Calculated properties

| crystal | symmetry | system | theory | remark | result |
|---|---|---|---|---|---|
| W2Mo2BP | P21 | - | r²SCAN | - | minimum first-shell distance around W 2.250 Å; maximum first-shell W–neighbour separation r_max 2.431 Å |
| WMoO₆ | Pmm2, #25 | - | GGA-PBE | doubtful | minimum first-shell distance around W 1.764 Å |
| WO3 | P4/nmm | +1.5% shear strain between [001] and [110] | GGA-PBE | doubtful | minimum first-shell distance around W 1.769 Å |
| HfWO₅ | Pm, #6 | - | GGA-PBEsol | - | minimum first-shell distance around W 1.791 Å; maximum first-shell W–neighbour separation r_max 2.081 Å |
| HfWTi₂Si₄ | Pm, #6 | - | r²SCAN | - | minimum first-shell distance around W 2.556 Å; maximum first-shell W–neighbour separation r_max 2.684 Å |
| WMo₃O₁₂ | Pm, #6 | - | rVV10 | - | minimum first-shell distance around W 1.710 Å; maximum first-shell W–neighbour separation r_max 2.115 Å |
| WTiMo₂Te₈ | Cm, #8 | - | rev-vdW-DF2 | - | minimum first-shell distance around W 2.741 Å; maximum first-shell W–neighbour separation r_max 2.743 Å |
| NaLiW₂O₄ | C2/m, #12 | - | GGA-PBEsol | - | minimum first-shell distance around W 2.092 Å; maximum first-shell W–neighbour separation r_max 2.152 Å |